Calculated properties

We ran HSE06 on r2SCAN geometries on a Zn atom (bonded to 4 O; to 5 O without the defect; 2.83 Å from the defect) at interstitial H (charge +1; as a hydroxyl; nearest metals Ga at 2.4 Å, Zn at 2.4 Å, Zn at 2.6 Å, In at 2.6 Å and In at 2.7 Å) in amorphous In-Ga-Zn oxide (In:Ga:Zn = 3:2:1) (remark: such values missed their lab check; a learned potential made the glass) and found that its ⁶⁷Zn quadrupole coupling constant (C_Q) is 21.3 MHz.
We ran r2SCAN+rVV10 on the reaction SiH4(g) + H* → SiH3* + H2(g) (exchange with a surface group; the molecule's H atom bonds to the surface group's H atom, and the rest of the molecule stays on the surface) at a surface N atom on InN(000-1) with adsorbed H (three out of four top-layer atoms carry H, 1.30 nm² simulation cell) and found that its zero-point energy correction to the activation energy from the adsorbed state is -0.16 eV, its zero-point correction to E_TS, with the separated reactants as the zero of energy is -0.13 eV, its zero-point vibrational contribution to ΔE_ads in the pre-reaction state is 0.03 eV and its zero-point energy correction to the reaction energy from the separated reactants to the separated products is -0.17 eV.